First-principles data

When V12MoWMn2 [#139] is calculated with HSE06, the ΔHf is 0.1 eV per atom.
When Cl substituting for Se (site 1 of 5) in Hf3ZrS3Se5 [P1] (1 in 10) is calculated with B3LYP, the computed largest energy gap near the Fermi level is 0.973 eV and the computed gap between the highest occupied and lowest unoccupied levels is 0.000 eV.
When Ir4BiAs3S4 [#146] is calculated with MN15, the computed band gap is 3.7 eV.
When a neutral native tellurium interstitial in CuGa4AlTe8 [#111] (28-atom host supercell, chemical potentials taken from the elemental phases) is calculated with vdW-DF3-opt2 (remark: doubtful: it includes the strain energy of another functional's geometry), the formation energy E_f is 2.1 eV.
We ran r2SCAN on the (001) surface of CsClF2 [Pnnm] (9.7 Å film) and found that its ionization potential (IP) is 6.8 eV.
When Ca3AuSn3Ge2 [#189] is calculated with HSE06, the computed band gap is 0.0 eV.
We ran PBEsol+DMFT on potassium substituting for rubidium in Rb2LiCrBr6 [#164] (site fraction 1/6) and found that its maximum long-time d-shell magnetic moment in the paramagnetic phase is 3.162 μB and its largest instantaneous d-shell magnetic moment is 3.333 μB.
When the (110) face of CaLaPdAu [#216] (12.7 Å thick film) is calculated with rMS-RPBEl (remark: doubtful: it includes the strain energy of another functional's geometry), the specific surface energy is 0.7 J/m².
We ran r2SCAN on the (001) face of LaZrAs [#129] (8.2 Å thick film) and found that its average nearest-neighbor distance is 2.970 Å, its extent of the slab's atomic coordinates along the surface normal is 5.795 Å and its shortest interatomic distance is 2.884 Å.
When TiAlMo12 [#10] is calculated with vdW-DF-C09 (remark: doubtful: it includes the strain energy of another functional's geometry), the ΔHf is -0.1 eV per atom.
We ran PBEsol on Pd3NiSi3Ge [#6] and found that its ΔHf is -0.6 eV per atom.
We ran r2SCAN+SOC on the (001) face of BaCa2Sn [#63] (18.0 Å thick film) and found that its work function is 2.4 eV.
When oxygen substituting for carbon (next to 2 Hf and 4 Zr) in HfZr6C2N5 [#44] (site fraction 1/4) is calculated with BEEF-vdW (remark: doubtful: it includes the strain energy of another functional's geometry), the substitution energy is -2.9 eV.
We ran PBEsol on HfTa3C2As2 [#156] and found that its elastic stiffness c33 is 386.8 GPa, its elastic stiffness c44 is 190.2 GPa, its Voigt-Reuss-Hill Poisson ratio ν_VRH is 0.239, its longitudinal sound speed in the polycrystalline material is 5.619 km s⁻¹, its transverse acoustic velocity vT in polycrystalline form is 3.288 km s⁻¹ and its ΘD (elastic) is 447.9 K.
When Mg3Ti5BiO15 [P1] (close pair) is calculated with HISS (remark: doubtful: it includes the strain energy of another functional's geometry), the E_int of the pair (< 0 for attraction) is -1.063 eV.
We ran r2SCAN on a neutral missing silver atom (site 1 of 2) in Ag4Zn3 [#139] (35-atom simulation cell) and found that its mean radial shift ⟨Δr⟩ of the defect's first neighbours (negative if inward) is -0.117 Å and its maximum atomic displacement in the host lattice is 0.334 Å.